DFT results

When trigonal Sr2VSnS6 in #164 (external pressure of 4.5 GPa) is calculated with GGA-PBEsol, the cell volume per atom is 20.2 Å³/atom. We ran HSE06@PBE on monoclinic Ag2GaAlO4 in #12 (external pressure of 15 GPa) and found that its calculated energy gap is 2.06 eV. We ran rev-vdW-DF2 on Ge2SSe in Pmn21 (-1.5% biaxial strain in the (010) plane) and found that its directionally averaged hole effective mass (harmonic mean) is 0.249 m₀. When tetragonal ZrMn4Al8 in #139 (external pressure of 6 GPa) is calculated with GGA-PBEsol, the DOS within ~0.4 eV of E_F is 0.620 states/eV per atom.